According to RPBE ΔSCF on r2SCAN+rVV10 geometries, a P atom (bonded to 3 Cl, and to Rh of the surface) of intact adsorbed PCl3 on pristine Rh(111) (surface coverage 1.01 nm⁻²) (remark: not checked against measurements; at best metastable, as a reacted form is lower) has a P 2p3/2 BE shift from P with 3 bonded Cl neighbors in PCl3 vapor (WF of the adsorbate-free surface added) of -2.82 eV.